Computed values

Ge8SSe3Te4 in Pm, neutral Ge vacancy (site 5 of 8), 32-atom cell by r2SCAN+rVV10 → calculated largest energy gap near the Fermi level 0.713 eV, calculated occupied-unoccupied gap 0.000 eV
CdBiS₂Cl in C2/m, I-on-Cl substitution, site fraction 1/6 by BEEF-vdW → calculated largest energy gap near the Fermi level 1.926 eV, calculated occupied-unoccupied gap 1.926 eV
CsICl₆ in R3̄m, neutral I monovacancy, supercell of 32 atoms by PBEsol (remark: doubtful: the cell's symmetry or starting geometry may have kept it from a lower structure) → calculated largest energy gap near the Fermi level 0.884 eV, calculated occupied-unoccupied gap 0.000 eV
SrSc₂O₄ (strontium scandate) in Fd3̄m, neutral Sr monovacancy, supercell of 56 atoms by PBEsol → calculated largest energy gap near the Fermi level 3.483 eV, calculated occupied-unoccupied gap 0.000 eV
LaBiO₄ in P2₁/c by r2SCAN (remark: doubtful) → calculated largest energy gap near the Fermi level 1.854 eV
ZnAl₄O₇ in C2/c, neutral antisite Zn on the Al sublattice (site 2 of 2), supercell of 48 atoms by HSE06 → calculated largest energy gap near the Fermi level 3.535 eV, calculated occupied-unoccupied gap 1.720 eV, total spin moment ms of the cell 1 Bohr magnetons, highest spin magnetic moment among all atomic sites 0.704 Bohr magnetons
YAlO₃ (yttrium orthoaluminate) in Pnma, In-on-Al substitution, In doping level: 25% by PBEsol → calculated largest energy gap near the Fermi level 4.854 eV, calculated occupied-unoccupied gap 4.854 eV
Gd₃YO₆ in R3̄, N-on-O substitution (site 2 of 2), N doping level: 4.17% by DD-r2SCANH (remark: doubtful) → calculated largest energy gap near the Fermi level 3.453 eV
Cd2SeTe in Pm, neutral Te vacancy (site 1 of 3), 24-atom cell by HSE06 → calculated largest energy gap near the Fermi level 1.541 eV, calculated occupied-unoccupied gap 1.541 eV
trirutile Ta₂VO₆ by HSE06 (remark: not the ground state) → calculated largest energy gap near the Fermi level 1.279 eV, calculated occupied-unoccupied gap 1.279 eV, highest spin magnetic moment among all atomic sites 2.549 Bohr magnetons
Cd₂Zn₄S₃Te₃ in P3m1, neutral S monovacancy (next to 1 Cd and 3 Zn), supercell of 48 atoms by HSE06 → calculated largest energy gap near the Fermi level 0.453 eV, calculated occupied-unoccupied gap 0.453 eV
K2SO3 in P-3m1 by HSE06 → calculated largest energy gap near the Fermi level 6.402 eV, calculated occupied-unoccupied gap 6.402 eV
Ge3Si2 in Imm2, Sn substituting for Si (site 2 of 4), 1 in 20 by HSE06 → calculated largest energy gap near the Fermi level 0.870 eV, calculated occupied-unoccupied gap 0.870 eV [measured: Si0.4Ge0.6 (alloy, amorphous): optical gap = 1.53 eV (film, hydrogenated (about 10 at.% H), E04 gap (absorption 10^4 cm-1), photothermal deflection spectroscopy)]
TiSi₇C₈ in Cm, P-on-C substitution (site 6 of 8), site fraction 1/16 by HSE06 → calculated largest energy gap near the Fermi level 1.486 eV, calculated occupied-unoccupied gap 0.349 eV, total spin moment ms of the cell 1 Bohr magnetons, highest spin magnetic moment among all atomic sites 0.474 Bohr magnetons
CoSb₂O₃Br₂, isolated sheet by rev-vdW-DF2 (remark: not the ground state) → calculated largest energy gap near the Fermi level 0.634 eV, calculated occupied-unoccupied gap 0.634 eV
TlOCl (thallium oxychloride), Br-on-Cl substitution in a sheet, site fraction 1/8 by HSE06 → calculated largest energy gap near the Fermi level 2.233 eV, calculated occupied-unoccupied gap 2.233 eV